First-principles data

According to HSE06 (partly with r2SCAN force constants) + T-matrix, interstitial Ti in zinc-blende BP (F-43m) (charge +1, 3 unpaired electrons) (remark: not checked against measurements; leaves out scattering by the defect's spin or reorientation) has a lowest resonance frequency in phonon scattering from the phase shifts, including broad resonances of 8.5 THz.

According to HSE06 (partly with r2SCAN force constants) + T-matrix, Ba on C's site in C (Fd-3m) (neutral) (remark: not checked against measurements; from a small supercell, whose images affect the defect strongly) has a lowest resonance frequency in phonon scattering from the phase shifts, including broad resonances of 5.4 THz.

At the HSE06 (partly with r2SCAN force constants) + T-matrix level, Co on Mg's site in MgO (Fm-3m) (charge +1) (remark: not checked against measurements; the defect's scattering is probably a little low; a charged defect's resonance can depend on the cell's size) shows a lowest resonance frequency in phonon scattering from the phase shifts, including broad resonances of 11 THz.

According to r2SCAN + T-matrix, Al on Ga's site in wurtzite GaN (P63mc) (neutral) (remark: not checked against measurements) has a lowest resonance frequency in phonon scattering from the phase shifts, including broad resonances of 7.5 THz.

At the r2SCAN + T-matrix level, a Hf substitutional on Ga in ZnInGaO4 (IGZO) (R3m) (modeled as ordered, charge state q = +1) (remark: not checked against measurements; the defect's scattering is probably a little low; a charged defect's resonance can depend on the cell's size; the real, disordered material conducts heat much less well) shows a lowest resonance frequency in phonon scattering from the phase shifts, including broad resonances of 3.0 THz.

According to PBEsol (partly with r2SCAN force constants) + T-matrix, an interstitial Na atom in cubic boron nitride (q = +1) (remark: not checked against measurements; the defect's scattering is probably a little low; a charged defect's resonance can depend on the cell's size) has a lowest resonance frequency in phonon scattering from the phase shifts, including broad resonances of 10 THz.

According to PBEsol (partly with r2SCAN force constants) + T-matrix, a Nb substitutional on Si in zinc-blende Ge0.5Si0.5 (ordered structure, charge state -1, 2 unpaired electrons) (remark: not checked against measurements; leaves out scattering by the defect's spin or reorientation; from a small supercell, whose images affect the defect strongly; the real, disordered material conducts heat much less well) has a lowest resonance frequency in phonon scattering from the phase shifts, including broad resonances of 1.7 THz.

At the PBEsol (partly with r2SCAN force constants) + T-matrix level, a H substitutional on O in tetragonal rutile tin(IV) oxide (q = +1) (remark: not checked against measurements; the defect's scattering is probably a little low; a charged defect's resonance can depend on the cell's size; rough, as a distortion around the defect is nearly unstable) shows a lowest resonance frequency in phonon scattering from the phase shifts, including broad resonances of 1.9 THz.

According to HSE06 (partly with r2SCAN force constants) + T-matrix, an interstitial Ni atom in zinc-blende carborundum (charge state q = 0) (remark: not checked against measurements) has a lowest resonance frequency in phonon scattering from the phase shifts, including broad resonances of 4.9 THz.

At the r2SCAN + T-matrix level, interstitial Ni in zinc-blende AlP (F-43m) (neutral) (remark: not checked against measurements; rough, as an atom is too loosely held to be harmonic) shows a lowest resonance frequency in phonon scattering from the phase shifts, including broad resonances of 1.4 THz.

According to HSE06 (partly with r2SCAN force constants) + T-matrix, an interstitial Ru atom in diamond cubic elemental silicon (Fd-3m) (charge-neutral, N↑ − N↓ = 2) (remark: not checked against measurements; leaves out scattering by the defect's spin or reorientation; from a small supercell, whose images affect the defect strongly) has a lowest resonance frequency in phonon scattering from the phase shifts, including broad resonances of 3.2 THz.

At the r2SCAN + T-matrix level, an interstitial Li atom in zinc-blende indium monoarsenide (F-43m) (q = +1) (remark: not checked against measurements; the defect's scattering is probably a little low; a charged defect's resonance can depend on the cell's size; the host's gap nearly or wholly closes in this functional) shows a lowest resonance frequency in phonon scattering from the phase shifts, including broad resonances of 2.3 THz.